First-principles data

Calculations on KBaAmWO6 (F-43m) with r2SCAN yield an average QTAIM atomic volume of K of 17.9 Å3, an average QTAIM atomic volume of Ba of 23.4 Å3, an average QTAIM atomic volume of Am of 16.9 Å3, an average QTAIM atomic volume of W of 8.6 Å3 and an average QTAIM atomic volume of O of 14.2 Å3.

With r2SCAN, we obtain for tetragonal K₄Nb₈SiO₁₈(PO₄)₄ (P4̄m2) an average QTAIM atomic volume of K of 20.8 Å3, an average QTAIM atomic volume of Nb of 9.0 Å3, an average QTAIM atomic volume of Si of 3.0 Å3, an average QTAIM atomic volume of P of 2.8 Å3 and an average QTAIM atomic volume of O of 16.0 Å3.

With r2SCAN, we obtain for orthorhombic Y₂Ir₃Al₉ (Cmcm) an average QTAIM atomic volume of Y of 15.3 Å3, an average QTAIM atomic volume of Ir of 38.7 Å3 and an average QTAIM atomic volume of Al of 9.5 Å3.

Calculations on monoclinic Ca₃Hf₂ZrP₆ (C2/m) with r2SCAN yield an average QTAIM atomic volume of Ca of 13.2 Å3, an average QTAIM atomic volume of Hf of 13.4 Å3, an average QTAIM atomic volume of Zr of 13.6 Å3 and an average QTAIM atomic volume of P of 28.8 Å3.